DFT results

[r2SCAN+rVV10] hydroxylated hexagonal La2O3(0001), with 10.0 OH per nm², band of the O-H stretch of weakly hydrogen-bonded OH bonded to three La (the lower in wavenumber of 2 such; one mode per cell) at the reacting site before the step O-HfCl3* + H2O → O-HfCl2(OH)* + HCl (earlier: HfCl4 binds at O-H and loses Cl as HCl), 1.2 nm² cell (remark: such values missed their lab check in r2SCAN+rVV10; one of several forms of this termination): harmonic wavenumber = 3677 cm-1, harmonic wavenumber with D in place of H = 2677 cm-1
[HSE06 on r2SCAN+rVV10 geometries] N-doped tetragonal (P42/nmc) HfO2 with N on 3.12% of anion sites and charge-compensating O vacancies on 1.56% of O sites, epitaxially constrained to the polar phase's +2% biaxially strained (111) plane, in its own most stable orientation, Hf32O61N2 cell (remark: not checked against measurements; the tetragonal cell is distorted, and is tetragonal only on average): highest filled level relative to the polar Pca21 film's (aligned at the anions) = 0.07 eV, lowest empty level relative to the polar Pca21 film's (aligned at the anions) = 0.76 eV
[PBEsol on r2SCAN geometries] Mo(110), with half a layer of O in threefold hollows (2×1), one impact of a neutral 50 eV Ar atom, incident along the normal, on a line that passes 0.97 Å from Mo 0.1 Å below the top and 1.70 Å from Mo at the top, slab at 0 K (remark: not checked against measurements; a longer run might end differently; one trajectory, not a mean): lasting energy change (of the relaxed slab and whatever left it, at rest, over the untouched slab and the free projectile) = 0.27 eV
[r2SCAN] RhSi (space group Pnma), P_i, energetically most favorable site, P dislodges Si and takes its place, 6 Rh and 2 Si around P, host Si moved off regular sites: vibrational energy ħω of P in the fixed host (lowest of three modes) = 32 meV, vibrational energy ħω of P in the fixed host (middle of three modes) = 40 meV, vibrational energy ħω of P in the fixed host (highest of three modes) = 45 meV
[ωB97M-V/SMD//B3LYP-D4 with no outer waters] monoanion [Y(C6H4O2)2(H2O)4]⁻ in water solution, square antiprismatic, singlet, ligand bound by 4 phenolic O; ligand, in any protonation state: catecholate: lowest Wiberg bond order from Y to the ligand's phenolic O = 0.40, highest Wiberg bond order from Y to the ligand's phenolic O = 0.49, lowest Wiberg bond order from Y to water = 0.22, highest Wiberg bond order from Y to water = 0.27
[r2SCAN+rVV10] amorphous HfO2 with 6.7 OH per nm², etch step *Hf + *OH + HF(g) + NH3(g) → *Hf-F + H2O(g) + NH3(g) (HF turning OH into H2O, with NH3 as the proton's relay), 1.19 nm² cell (remark: one patch of a glass that a learned potential made; the saddle covers only a later part of the step): zero-point correction to the activation barrier (from the start of the path) = -0.07 eV, zero-point correction to the transition-state energy (relative to the separated reactants) = 0.17 eV
[r2SCAN] H_i in a-In-W-Zn-O (In:W:Zn = 3:1:2), 155-atom model no. 4 (remark: a learned potential made the glass; the activation energy is too high, to judge by measurements on In-Ga-Zn oxides): long-range migration barrier from the deepest site (charge +1) = 1.57 eV
[r2SCAN] amorphous In-Zn oxide (In:Zn = 1:5), Zn atom (bonded to 4 O at 1.99 to 2.09 Å) (the lower in coupling of 2 such), defect-free, quenched sample 6 (remark: such values missed their lab check; a learned potential made the glass): quadrupole coupling C_Q of ⁶⁷Zn = -19.6 MHz, field-gradient asymmetry η = 0.47
[ωB97M-V/SMD//B3LYP-D4] the aqueous cleavage of the Al-N bond of Al(OH)F(H2O)-NHAl(OH)2(H2O) (a cluster model of AlN) by H3PO4, 3 further explicit waters, etchant at 1 mol/L, a path on which the metal first binds the new group (remark: this method missed its lab check; no saddle was found, so a constrained structure stands in for it; includes the metal's uptake of water; the metal may hold too few waters; forms with a further bridge, which can be much lower, were left out): electronic energy of the second transition state relative to the separated reactants (Al-N breaks) = -75.9 kJ/mol
[RPBE//r2SCAN+rVV10] initially bare rutile SnO2(110), after replacing 0.8 O per nm² by 2 Br each, reaction O(surface) + 2 HBr(g) → 2 Br(surface) + H2O(g), 1.29 nm² cell (remark: not checked against measurements; sensitive to the slab's thickness): mean reaction energy (from zero up to this coverage) = -1.53 eV
[r2SCAN+rVV10] P42/nmc-phase HfO2(100) slab between two Ta-terminated TaN(111) contacts held at the same potential, 8 cation planes, film clamped to the polar phase's lattice, pseudocubic indices, fourfold axis in-plane along the polar phase's long axis, rock-salt TaN strained to the film, abrupt single-domain model (remark: not checked against measurements; an electrode reconstructed): out-of-plane zero-field polarization of the structure in the film's middle (counted from cubic fluorite) = 2.7 μC/cm², electric displacement field in the film's middle = 2.7 μC/cm², out-of-plane strain in the film's middle (relative to the bulk at the same in-plane lattice) = 0.1 %
[PBEsol] Ti monomer on Hf(0001) (remark: the same calculation in r2SCAN+rVV10 missed its lab check on metal adatoms): adsorption energy from the free atom (negative if bound) = -4.578 eV
[LC-ωPBE-D3(BJ)/SMD//B3LYP-D4] the aqueous cleavage of the Si-O bond of Si(NH2)2(OH)-OSiH3 (a cluster model of silicon oxynitride) by HO2⁻ (keeping its O-O bond), 3 further explicit waters, etchant at 1 mol/L, an alternative to the lowest path found, associative path (remark: this method missed its lab check): Gibbs energy barrier at 25 °C (largest rise from the reactants or any minimum reached first) = 66.0 kJ/mol
[PBEsol on HSE06 geometries] GaN, nearest-neighbor Fe_Ga–Cd_Ga pair, charge -1, spin 5/2, about Cs symmetry, nucleus: Cd with 4 N at 2.17 to 2.19 Å, part of the defect, 3.19 Å from the atom with the most spin: net spin on the atom (in its Voronoi cell) = 0.020 electrons
[rev-vdW-DF2 on r2SCAN+rVV10 geometries] glassy Sc2O3, one triplet O2 molecule, lowest-energy solute site in one amorphous cell, centred 2.32 Å from the nearest atom of the solute-free host, minimum solute–host separation r(O–Sc) = 2.38 Å (remark: not checked against measurements; a learned potential made the glass; the search can miss sites where the gas takes an electron or reacts; the gas is partly an ion, which semilocal DFT favours; some of the gas's spin passes to the glass): solution energy (from the free gas, negative if bound) = 0.57 eV
[RPBE] Ni_5 cluster on the clean RuO2(110) surface, minimum-energy configuration found, non-reacted with the surface (remark: the same calculation in r2SCAN+rVV10 missed its lab check; rests on an intact structure that is metastable against reacting with the surface; the slab's magnetism may be an artefact): energy to split into adsorbed clusters of 3 and 2 atoms = 1.88 eV
[HSE06 on r2SCAN geometries] a-In–Ga–Zn–O with cation ratio In:Ga:Zn = 1:4:1, Zn atom (bonded to 4 O; 2.57 Å from the defect) at interstitial H (charge -1; as a hydroxyl; nearest metals Ga at 2.4 Å, In at 2.4 Å, Ga at 2.5 Å, Zn at 2.6 Å and Ga at 2.7 Å) (remark: such values missed their lab check; a learned potential made the glass; metals trap two of the electrons, and in HSE06 such forms are almost never as stable as charge +1): quadrupole coupling C_Q of ⁶⁷Zn = -16.5 MHz
[HSE06] Ge, Ti_i, at the measured lattice, charge +1, spin 3/2, about Td symmetry, nucleus: Ge with 4 Ge at 2.45 Å, 6.33 Å from the atom with the most spin, mean of 24 alike (remark: the isotropic part lacks core polarization): isotropic ⁷³Ge hyperfine coupling a = -0.74 MHz, axial ⁷³Ge hyperfine coupling b (A∥ = a + 2b) = -0.05 MHz
[r2SCAN] excess Ti atom in non-crystalline HfAl2O5, charge state q = +3, lowest-energy site per supercell, averaged over supercells (remark: this method missed its lab check; a learned potential made the glass): distance from Ti to its nearest atom = 1.92 Å
[r2SCAN molecular dynamics] adsorbate-free W(110), one impact of a neutral 50 eV Ar atom, normal incidence, aimed 0.1 Å from the center of the widest gap in the top layer, impact parameters 1.57 and 1.73 Å to two top-layer W atoms, slab temperature 0 K, depth measured from the topmost host atom (negative above it) (remark: one trajectory, not a mean): distance from the projectile to its nearest atom (at 0.8 fs) = 4.27 Å, distance from the projectile to its nearest atom (at 5 fs) = 3.67 Å, distance from the projectile to its nearest atom (at 9.2 fs) = 3.10 Å, distance from the projectile to its nearest atom (at 13.4 fs) = 2.56 Å, distance from the projectile to its nearest atom (at 17.8 fs) = 2.09 Å, distance from the projectile to its nearest atom (at 22.4 fs) = 1.76 Å
[PW6B95-D3(BJ)//ωB97X-D3(BJ)] protonolysis reaction RuCl4(g) + HCOOH(g) → Ru(HCOO)Cl3(g) + HCl(g) (remark: the same calculation in ωB97M-V missed its lab check on activation energies; a ground state's spin is unsure): activation enthalpy at 298 K (from separated reactants, singlet path) = 45.7 kJ/mol
[harmonic transition-state theory on RPBE//rev-vdW-DF2] reaction ZrCpCl3* → ZrCl3* + (Cp)* on Si-terminated ZrSi2(021) (axes c < a < b): log10 of the backward rate constant in s⁻¹ (300 °C, per site at unit coverages) = 1.7, log10 of the reaction probability per collision from the gas (300 °C) = -19.6
[PBE0-D3(BJ)/SMD//B3LYP-D4 with no outer waters] the aqueous conversion of [Sr(C3H2O4)(OH)(H2O)5]⁻ (roughly dodecahedral, singlet, ligand bound by 2 carboxyl O) to [Sr(C3H2O4)(OH)(H2O)4]⁻ (capped trigonal prismatic, singlet, ligand bound by 2 carboxyl O), balanced by liquid water; ligand, in any protonation state: malonate (remark: not checked against measurements): standard Gibbs energy change at 25 °C = -8.9 kJ/mol
[HISS] a Si vacancy with added 3 H near the interface of HfO2/SiO2 on Si(001), 3.0 Å into the Si from interface 1, the upper (001) face of Si against SiO2 (remark: one site in one model; shallow levels aren't counted): stable charge with the Fermi level at the VBM of Si = 1 e, stable charge with the Fermi level at the CBM of Si = -1 e
[ωB97M-V//ωB97X-D3(BJ)] the gas-phase protolysis VCl4 + (CH3)3CNH2 → V((CH3)3CNH)Cl3 + HCl (remark: this method missed its lab check on activation energies): activation enthalpy at 298 K (from separated reactants, doublet path) = 36.2 kJ/mol
[PBEsol] OH-terminated α-Al2O3(0001) with 15.3 bridging OH nm⁻², band of the antisymmetric Hf-O stretch of OH bonded to Hf (the lower in wavenumber of 2 such; one mode per cell) at the reacting site before the step O-H* + O-Hf(OH)3* → (O)2Hf(OH)2* + H2O (earlier: HfCl4 binds at O-H and loses Cl as HCl, then H2O replaces the grafted group's Cl with OH, releasing HCl (three times)), 1.4 nm² supercell: mean length of the stretching bonds = 2.027 Å
[LAK ΔSCF on r2SCAN geometries] amorphous In-Ga oxide (In:Ga = 1:2), Ga atom (neighbours O at 1.86, 1.88, 1.89 and 2.05 Å; H at 1.70 Å; nearest metal Ga at 2.78 Å; 1.7 Å from the defect) at an O vacancy holding one H (charge +1; as H on metal; the missing O was bonded to 1 In and 3 Ga; nearest metals Ga at 1.9 Å, Ga at 1.9 Å, Ga at 2.2 Å, In at 2.3 Å and Ga at 3.4 Å) (remark: not checked against measurements; a learned potential made the glass; without the cell's charged background, about 0.2 eV higher per unit of positive charge): core-level Ga 2p binding-energy shift (relative to its element's mean in the defect-free film) = 0.03 eV
[PW6B95-D3(BJ)//ωB97X-D3(BJ)] the reactant complex of the gas-phase silylation ScCp2Cl + Si2H6 → Sc(SiH3)Cp2 + SiH3Cl, singlet (remark: not checked against measurements): enthalpy at 298 K relative to the separated reactants = -38.0 kJ/mol
[r2SCAN+rVV10] a-Si3N4 surface (4.3 NH2 nm⁻², 4.3 NH nm⁻²), loss peak (mostly the scissor of NH2 bonded to Si; the lower in wavenumber of 2 such) in the infrared difference spectrum (after less before, reacting groups only, field normal to the surface, 20 cm-1 line width) of the step N-H* + Hf(NMe2)4 → N-Hf(NMe2)3* + HNMe2, 1.2 nm² supercell (remark: such values missed their lab check in r2SCAN+rVV10; one small patch, and a learned potential made the glass; the product may have lower forms): harmonic wavenumber = 1548 cm-1
[transition-state theory with Eckart tunneling on r2SCAN-D4//ωB97X-D3(BJ)] protonolysis reaction SiH2IOCH3(g) + CH3OH(g) → SiH2(OCH3)2(g) + HI(g) (remark: the same calculation in ωB97M-V missed its lab check on rates): log10 of the rate constant in cm³ molecule⁻¹ s⁻¹ (100 °C, high-pressure limit) = -20.1, log10 of the rate constant in cm³ molecule⁻¹ s⁻¹ (200 °C, high-pressure limit) = -19.0, log10 of the rate constant in cm³ molecule⁻¹ s⁻¹ (300 °C, high-pressure limit) = -18.3, log10 of the rate constant in cm³ molecule⁻¹ s⁻¹ (400 °C, high-pressure limit) = -17.7
[r2SCAN] an O vacancy with added H near the interface of monoclinic HfO2(001) on amorphous SiO2, 0.7 Å into the monoclinic HfO2 from interface 1 (remark: one site in one model; the defect moves or rebonds away from this site; the passivant doesn't stay bonded at the defect; includes a wider rearrangement of the stack; its depth differs with its charge; not checked against measurements): binding energy (positive if bound) relative to a free H atom (Fermi level at the VBM of monoclinic HfO2) = 4.64 eV, binding energy (positive if bound) relative to a free H atom (Fermi level at mid-gap of monoclinic HfO2) = 2.34 eV
[r2SCAN] Cu diffusion along the coincidence interface of Al(111) with Ti-terminated TiN(111), matched at 13:12 surface cells, rotated by 16.1°, TiN strained by -1.7% and -1.7% (remark: this method missed its lab check; an idealized interface): activation energy including any defect formation (along [-101]) = 1.10 eV, activation energy including any defect formation (along [1-21]) = 1.10 eV, activation energy in the easiest direction minus the bulk's = -0.29 eV, activation energy in the easiest direction minus the bulk's, plus the segregation energy = -0.46 eV